Calculations on a vacancy of O next to a vacancy of O in monoclinic HfO2 (space group P21/c) (charge +1, spin 1/2, on the O site with 4 Hf at a mean 2.20 Å and the O site with 3 Hf at a mean 2.08 Å, about C1 symmetry, nucleus: Hf with 6 O at 2.03 to 2.22 Å, with the most spin) with HSE06 (remark: hardly checked against measurements for such a metal; the orbital term is left out, and may be large; the isotropic part lacks core polarization) yield a hafnium-177 hyperfine interaction tensor eigenvalue closest to zero of 105 MHz, an intermediate-magnitude principal value of the ¹⁷⁷Hf hyperfine tensor of 109 MHz and a ¹⁷⁷Hf HFC principal value A$_{ii}$ (greatest in magnitude) of 140 MHz.